We ran r2SCAN on Al2 B6 Mg1 O18 Sr5 [R3̄] and found that its formation energy is -3.0 eV/atom. We ran HSE06 on Ga4 S3 Te1 [P6₃/mmc] and found that its calculated band gap is 2.6 eV. When C2 Ta1 Th1 [Pnma] is calculated with PBEsol, the density is 12.44 g/cm³, the energy above competing phases is -32 meV/atom and the states at Fermi level is 0.30 per eV per atom. We ran r2SCAN on Ba1 Nb2 O4 [Pbcm] and found that its bulk modulus is 153 GPa. In experiments on CdTe (P63mc), the density is 5.9 g/cm³ (wurtzite, 300 K). In experiments on CdTe (F-43m), the cohesive energy is 2.06 eV per atom (heats of formation). We ran r2SCAN+rVV10 on wurtzite CdTe and found that its density is 5.75 g/cm³, its energy above competing phases is -289 meV/atom and its cohesive energy is 2.41 eV/atom. We ran r2SCAN on the (310) surface plane of O36 Pb1 Si17 [I4̄] (remark: may be polar) and found that its surface energy is 1.7 J/m2. We ran r2SCAN on the (101) surface plane of B1 Fe1 Mn1 [Fmmm] and found that its surface energy is 2.4 J/m2. We ran r2SCAN on As1 Cu3 Mo1 Se3 [Cmc2₁] and found that its bulk modulus is 43 GPa. We ran r2SCAN on TlBaBiWO6 [R3] and found that its formation energy is -2.1 eV/atom. We ran r2SCAN on the (105) surface plane of Al2 Ru2 Si1 [I4/mmm] and found that its work function is 4.6 eV. We ran HSE06 on Ca2AlAsO6 [P21/c] and found that its calculated band gap is 4.7 eV. When Hf3Te2 [I4/mmm] is calculated with r2SCAN+rVV10, the formation energy is -0.7 eV/atom. We ran HSE06 on O3 Pt1 Sr1 [R3̄] and found that its calculated band gap is 3.1 eV. When K3 O4 P1 [Pnma] is calculated with r2SCAN, the volume is 17 Å³/atom. When In4 Se3 Te1 [P3m1] is calculated with r2SCAN+rVV10, the volume is 31 Å³/atom. We ran the study of a defect (r2SCAN, against HSE06's band edges) on interstitial Cu in pyrochlore La2Hf2O7 [Fd-3m] and found that its defect's formation energy in mid-gap, under the growth that favours it is 2.50 eV and its mid-gap cost of interstitial Cu from its element is 2.50 eV.